DFT results

With r2SCAN on HSE06 geometries, we obtain for a P substitutional on C next to a Mg substitutional on Si in 4H-silicon carbide (4H polytype, charge +1, spin 1, on the quasi-cubic site of C and the quasi-cubic site of Si, about Cs symmetry, nucleus: Si with 4 C at 1.85 to 1.88 Å, 1.85 Å from the atom with the most spin, mean of 2 alike, the higher in isotropic coupling's size of 2 such) an atomic spin population (Voronoi partitioning) of 0.000 electrons.
Calculations on W on Hf's site next to a vacancy of O in monoclinic HfO2 [P21/c] (charge +1, spin 1/2, on the O site with 4 Hf at a mean 2.20 Å, about C1 symmetry, nucleus: Hf with 6 O at 2.00 to 2.23 Å, 3.48 Å from the atom with the most spin) with PBEsol on HSE06 geometries yield an atomic spin population (Voronoi partitioning) of 0.003 electrons.